* slab model of the orthorhombic Pca21 Hf0.5Zr0.5O2 (010) surface (free-standing, 6 cation layers), c-axis polarization, plane-by-plane Hf/Zr alternation, top and bottom each with 1 × (2 Cl in place of one O) per 27 Å² cell: HSE06 on r²SCAN+rVV10 geometries (remark: not checked against measurements; the bare film is only metastable) ΔE_rxn per O exchanged for 2 Cl (clean-slab reference, HCl consumed, H2O formed, negative if favored) -1.342 eV, IP − IP_bare (each from the bulk valence band edge and averaged over both faces) 1.19 eV
* a free-standing (010) film of 6 cation layers cut from antipolar orthorhombic (Pbca) HfO2, indexed on a 10.0 × 5.2 × 5.0 Å cell, with 2 H2O taken up on each face per 50 Å² cell: PBEsol on r²SCAN+rVV10 geometries (remark: the same calculation in r2SCAN+rVV10 missed its lab check; the bare film is only metastable) integral adsorption energy per H2O, starting from the uncovered film (negative for exothermic uptake) -2.201 eV
* slab model of the orthorhombic Pca21 ZrO2 (010) surface (free-standing, 2 cation layers), polar c axis, coverage of 2 H2O per 27 Å² on each face: r²SCAN+rVV10 (remark: this method missed its lab check; the bare film is only metastable) integral adsorption energy per H2O, starting from the uncovered film (negative for exothermic uptake) -1.716 eV